{"formula": "elemental ruthenium", "sg": "P6_3/mmc, no. 194", "case": "in biaxial tension in (0001), equal strains in the plane, free along its normal", "xc": "DFT-r2SCAN", "mean in-plane Cauchy stress at a biaxial strain of 12% [GPa]": 36.2, "mean in-plane Cauchy stress at a biaxial strain of 14% [GPa]": 36.1, "mean in-plane Cauchy stress at a biaxial strain of 16% [GPa]": 33.3}
{"formula": "Ta", "sg": "Im-3m", "case": "in biaxial tension in (100), equal strains in the plane, free along its normal", "xc": "DFT-r2SCAN", "mean in-plane Cauchy stress at a biaxial strain of 5% [GPa]": 5.96, "mean in-plane Cauchy stress at a biaxial strain of 6% [GPa]": 7.19, "mean in-plane Cauchy stress at a biaxial strain of 8% [GPa]": 11.3, "mean in-plane Cauchy stress at a biaxial strain of 10% [GPa]": 16.1, "mean in-plane Cauchy stress at a biaxial strain of 12% [GPa]": 20.4, "mean in-plane Cauchy stress at a biaxial strain of 14% [GPa]": 23.8}
{"formula": "elemental rhodium", "sg": "Fm-3m, no. 225", "case": "in biaxial tension in (110), equal strains in the plane, free along its normal", "xc": "DFT-PBEsol", "remark": "past the first instability in r2SCAN", "mean in-plane Cauchy stress at a biaxial strain of 10% [GPa]": 36.8, "mean in-plane Cauchy stress at a biaxial strain of 12% [GPa]": 39.1, "mean in-plane Cauchy stress at a biaxial strain of 14% [GPa]": 40.1, "mean in-plane Cauchy stress at a biaxial strain of 16% [GPa]": 39.9, "mean in-plane Cauchy stress at a biaxial strain of 18% [GPa]": 38.8}
{"formula": "Al2O3", "sg": "R-3c", "case": "corundum-type structure, in biaxial tension in (10-10), equal strains in the plane, free along its normal", "xc": "RPBE", "mean in-plane Cauchy stress at a biaxial strain of 0.8% [GPa]": 3.61, "mean in-plane Cauchy stress at a biaxial strain of 2% [GPa]": 8.62, "mean in-plane Cauchy stress at a biaxial strain of 4% [GPa]": 15.9, "mean in-plane Cauchy stress at a biaxial strain of 6% [GPa]": 21.7, "mean in-plane Cauchy stress at a biaxial strain of 8% [GPa]": 26.0}
{"formula": "aluminium", "sg": "Fm-3m, no. 225", "case": "in biaxial tension in (100), equal strains in the plane, free along its normal", "xc": "DFT-PBEsol", "mean in-plane Cauchy stress at a biaxial strain of 9.5% [GPa]": 6.26, "mean in-plane Cauchy stress at a biaxial strain of 10% [GPa]": 5.89}
{"formula": "silicon(IV) oxide", "sg": "P3_121, no. 152", "case": "α-quartz structure, in biaxial tension in (10-10), equal strains in the plane, free along its normal", "xc": "DFT-PBEsol", "remark": "past the peak, where the crystal may have given way", "mean in-plane Cauchy stress at a biaxial strain of 22.5% [GPa]": 22.5}
{"formula": "Cu", "sg": "Fm-3m", "case": "in biaxial tension in (110), equal strains in the plane, free along its normal", "xc": "DFT-PBEsol", "remark": "past the first instability in r2SCAN", "mean in-plane Cauchy stress at a biaxial strain of 8% [GPa]": 17.8, "mean in-plane Cauchy stress at a biaxial strain of 10% [GPa]": 20.4, "mean in-plane Cauchy stress at a biaxial strain of 12% [GPa]": 22.5, "mean in-plane Cauchy stress at a biaxial strain of 14% [GPa]": 24.0, "mean in-plane Cauchy stress at a biaxial strain of 16% [GPa]": 25.0, "mean in-plane Cauchy stress at a biaxial strain of 18% [GPa]": 25.6}
{"formula": "gallium sesquioxide", "sg": "C2/m, no. 12", "case": "β-gallia-type structure, axes b < c < a, β = 104°, in biaxial tension in (010), equal strains in the plane, free along its normal", "xc": "RPBE", "remark": "the structure may change to another form before the highest stress; past the first instability in r2SCAN", "mean in-plane Cauchy stress at a biaxial strain of 10% [GPa]": 15.7, "mean in-plane Cauchy stress at a biaxial strain of 11% [GPa]": 15.9, "mean in-plane Cauchy stress at a biaxial strain of 12% [GPa]": 16.2, "mean in-plane Cauchy stress at a biaxial strain of 13.4% [GPa]": 16.6, "mean in-plane Cauchy stress at a biaxial strain of 14% [GPa]": 16.7, "mean in-plane Cauchy stress at a biaxial strain of 14.5% [GPa]": 16.4}
{"formula": "trisilicon tetranitride", "sg": "P6_3/m, no. 176", "case": "β-Si3N4-type structure, in biaxial tension in (11-20), equal strains in the plane, free along its normal", "xc": "DFT-PBEsol", "mean in-plane Cauchy stress at a biaxial strain of 0.8% [GPa]": 3.69, "mean in-plane Cauchy stress at a biaxial strain of 2% [GPa]": 8.94, "mean in-plane Cauchy stress at a biaxial strain of 4% [GPa]": 16.9, "mean in-plane Cauchy stress at a biaxial strain of 6% [GPa]": 23.9, "mean in-plane Cauchy stress at a biaxial strain of 8% [GPa]": 29.9, "mean in-plane Cauchy stress at a biaxial strain of 10% [GPa]": 35.1}
{"formula": "MoSi2", "sg": "I4/mmm", "case": "C11b structure, in biaxial tension in (110), equal strains in the plane, free along its normal", "xc": "DFT-r2SCAN", "mean in-plane Cauchy stress at a biaxial strain of 0.8% [GPa]": 4.36, "mean in-plane Cauchy stress at a biaxial strain of 2% [GPa]": 10.2, "mean in-plane Cauchy stress at a biaxial strain of 4% [GPa]": 18.1, "mean in-plane Cauchy stress at a biaxial strain of 6% [GPa]": 24.1, "mean in-plane Cauchy stress at a biaxial strain of 8% [GPa]": 28.6}
{"formula": "molybdenum", "sg": "Im-3m, no. 229", "case": "in biaxial tension in (100), equal strains in the plane, free along its normal", "xc": "DFT-PBEsol", "mean in-plane Cauchy stress at a biaxial strain of 0.8% [GPa]": 4.29, "mean in-plane Cauchy stress at a biaxial strain of 2% [GPa]": 10.3, "mean in-plane Cauchy stress at a biaxial strain of 4% [GPa]": 18.8, "mean in-plane Cauchy stress at a biaxial strain of 6% [GPa]": 25.6, "mean in-plane Cauchy stress at a biaxial strain of 8% [GPa]": 29.1, "mean in-plane Cauchy stress at a biaxial strain of 9% [GPa]": 29.1}
{"formula": "nickel monosilicide", "sg": "Pnma, no. 62", "case": "MnP-type structure, axes b < a < c, in biaxial tension in (100), equal strains in the plane, free along its normal", "xc": "RPBE", "remark": "not well converged with the k-mesh, so an early peak may not be real", "mean in-plane Cauchy stress at a biaxial strain of 0.8% [GPa]": 1.97, "mean in-plane Cauchy stress at a biaxial strain of 2% [GPa]": 4.49, "mean in-plane Cauchy stress at a biaxial strain of 4% [GPa]": 7.98, "mean in-plane Cauchy stress at a biaxial strain of 5% [GPa]": 9.72, "mean in-plane Cauchy stress at a biaxial strain of 6% [GPa]": 11.0, "mean in-plane Cauchy stress at a biaxial strain of 7% [GPa]": 11.5}
{"formula": "Ge", "sg": "Fd-3m", "case": "in biaxial tension in (111), equal strains in the plane, free along its normal", "xc": "RPBE", "mean in-plane Cauchy stress at a biaxial strain of 24% [GPa]": 9.30}
{"formula": "wolfram", "sg": "Im-3m, no. 229", "case": "in biaxial tension in (100), equal strains in the plane, free along its normal", "xc": "RPBE", "mean in-plane Cauchy stress at a biaxial strain of 0.8% [GPa]": 4.36, "mean in-plane Cauchy stress at a biaxial strain of 2% [GPa]": 10.3, "mean in-plane Cauchy stress at a biaxial strain of 4% [GPa]": 18.9, "mean in-plane Cauchy stress at a biaxial strain of 6% [GPa]": 25.8, "mean in-plane Cauchy stress at a biaxial strain of 8% [GPa]": 30.4, "mean in-plane Cauchy stress at a biaxial strain of 8.7% [GPa]": 31.1}
{"formula": "iridium", "sg": "Fm-3m, no. 225", "case": "in biaxial tension in (110), equal strains in the plane, free along its normal", "xc": "DFT-PBEsol", "remark": "past the first instability in r2SCAN", "mean in-plane Cauchy stress at a biaxial strain of 8% [GPa]": 43.9, "mean in-plane Cauchy stress at a biaxial strain of 10% [GPa]": 48.7, "mean in-plane Cauchy stress at a biaxial strain of 12% [GPa]": 51.7, "mean in-plane Cauchy stress at a biaxial strain of 14% [GPa]": 52.7, "mean in-plane Cauchy stress at a biaxial strain of 16% [GPa]": 52.3, "mean in-plane Cauchy stress at a biaxial strain of 18% [GPa]": 50.7}
{"formula": "hafnium(IV) oxide", "sg": "P2_1/c, no. 14", "case": "baddeleyite structure, axes a < b < c, β = 100°, in biaxial tension in (001), equal strains in the plane, free along its normal", "xc": "DFT-r2SCAN", "mean in-plane Cauchy stress at a biaxial strain of 0.8% [GPa]": 3.52, "mean in-plane Cauchy stress at a biaxial strain of 2% [GPa]": 8.51, "mean in-plane Cauchy stress at a biaxial strain of 4% [GPa]": 15.9, "mean in-plane Cauchy stress at a biaxial strain of 5% [GPa]": 18.7, "mean in-plane Cauchy stress at a biaxial strain of 5.5% [GPa]": 20.0, "mean in-plane Cauchy stress at a biaxial strain of 5.7% [GPa]": 20.2}
{"formula": "nickel monoaluminide", "sg": "Pm-3m, no. 221", "case": "in biaxial tension in (100), equal strains in the plane, free along its normal", "xc": "DFT-r2SCAN", "remark": "past the first instability in r2SCAN", "mean in-plane Cauchy stress at a biaxial strain of 8% [GPa]": 15.7, "mean in-plane Cauchy stress at a biaxial strain of 10% [GPa]": 19.2, "mean in-plane Cauchy stress at a biaxial strain of 12% [GPa]": 22.4, "mean in-plane Cauchy stress at a biaxial strain of 14% [GPa]": 25.1, "mean in-plane Cauchy stress at a biaxial strain of 16% [GPa]": 27.3, "mean in-plane Cauchy stress at a biaxial strain of 18% [GPa]": 28.9}
{"formula": "cobalt disilicide", "sg": "Fm-3m, no. 225", "case": "fluorite-type structure, in biaxial tension in (110), equal strains in the plane, free along its normal", "xc": "DFT-PBEsol", "remark": "past the first instability in r2SCAN", "mean in-plane Cauchy stress at a biaxial strain of 6% [GPa]": 10.6, "mean in-plane Cauchy stress at a biaxial strain of 8% [GPa]": 12.5, "mean in-plane Cauchy stress at a biaxial strain of 10% [GPa]": 16.0, "mean in-plane Cauchy stress at a biaxial strain of 12% [GPa]": 18.5, "mean in-plane Cauchy stress at a biaxial strain of 12.5% [GPa]": 18.5, "mean in-plane Cauchy stress at a biaxial strain of 13% [GPa]": 17.4}
{"formula": "carbon", "sg": "Fd-3m, no. 227", "case": "in biaxial tension in (111), equal strains in the plane, free along its normal", "xc": "RPBE", "mean in-plane Cauchy stress at a biaxial strain of 24% [GPa]": 87.7}
{"formula": "lithium metaniobate", "sg": "R3c, no. 161", "case": "LiNbO3-type structure, in biaxial tension in (0001), equal strains in the plane, free along its normal", "xc": "DFT-PBEsol", "remark": "past the first instability in r2SCAN", "mean in-plane Cauchy stress at a biaxial strain of 6% [GPa]": 9.46, "mean in-plane Cauchy stress at a biaxial strain of 8% [GPa]": 10.6, "mean in-plane Cauchy stress at a biaxial strain of 9% [GPa]": 10.7, "mean in-plane Cauchy stress at a biaxial strain of 10% [GPa]": 10.6, "mean in-plane Cauchy stress at a biaxial strain of 11% [GPa]": 10.3, "mean in-plane Cauchy stress at a biaxial strain of 12% [GPa]": 11.3}
{"formula": "tungsten silicide", "sg": "I4/mmm, no. 139", "case": "C11b structure, in biaxial tension in (001), equal strains in the plane, free along its normal", "xc": "RPBE", "mean in-plane Cauchy stress at a biaxial strain of 12% [GPa]": 33.2}
{"formula": "ruthenium monoaluminide", "sg": "Pm-3m, no. 221", "case": "in biaxial tension in (110), equal strains in the plane, free along its normal", "xc": "DFT-PBEsol", "remark": "past the first instability in r2SCAN", "mean in-plane Cauchy stress at a biaxial strain of 8% [GPa]": 21.8, "mean in-plane Cauchy stress at a biaxial strain of 10% [GPa]": 23.5, "mean in-plane Cauchy stress at a biaxial strain of 11.2% [GPa]": 23.8, "mean in-plane Cauchy stress at a biaxial strain of 12% [GPa]": 23.7, "mean in-plane Cauchy stress at a biaxial strain of 13% [GPa]": 23.1, "mean in-plane Cauchy stress at a biaxial strain of 14% [GPa]": 21.4}